We ran evGW0@r²SCAN on a neutral B vacancy in CaB2SnO6 in R-3 (40-atom cell) and found that its calculated HOMO-LUMO energy gap ΔEHL is 3.145 eV. We ran DFT-LDA on a neutral P monovacancy (VP) in PdSi3P4 in I-42m (calculated in a cell of 32 atoms) and found that its calculated HOMO-LUMO energy gap ΔEHL is 0.000 eV. When a neutral I-on-Na antisite (site 1 of 2) in RbNa4I5 in C2/m (30-atom cell) is calculated with PBE0, the calculated HOMO-LUMO energy gap ΔEHL is 3.070 eV. We ran HSE06 hybrid DFT on neutral Sb on the In site (SbIn) (site 2 of 4) in In8P5As2Sb in Amm2 (calculated in a cell of 32 atoms) and found that its calculated HOMO-LUMO energy gap ΔEHL is 0.000 eV. We ran DFT-LDA on β-InSe and found that its calculated HOMO-LUMO energy gap ΔEHL is 0.150 eV. When Sb substituting for Hg (SbHg) in zinc-blende HgTe (25% Sb doping) is calculated with DFT-LDA, the calculated HOMO-LUMO energy gap ΔEHL is 0.000 eV. We ran HSE06 hybrid DFT on Co substituting for Hg in Cu2HgSnTe4 in I-42m (1 in 4) and found that its calculated HOMO-LUMO energy gap ΔEHL is 0.193 eV, its net spin magnetisation per cell is 3 μB and its max. atomic spin moment ms is 2.530 μB. When Ga7InTeSe7 in P3m1 is calculated with optB86b-vdW, the calculated HOMO-LUMO energy gap ΔEHL is 0.144 eV.